Within r2SCAN with half a core hole, an O atom (neighbours Ga at 1.84 Å (which has 4 O), Zn at 1.91 Å (4 O), In at 2.00 Å (5 O)) in a-InGaZnO4 at a low density of 4.75 g/cm³ (no defects, quench #7, broadening = 1 eV, energy calibrated to expt. ZnO peak) (remark: not checked against measurements; a learned potential made the glass) is found to have an O K-edge σ_abs at peak 1 of 3 of 0.85 Mb, an absolute height of the 2nd of 3 peaks in the oxygen K-edge absorption spectrum of 0.96 Mb and an absolute height of the 3rd of 3 oxygen K-edge absorption peaks of 0.93 Mb.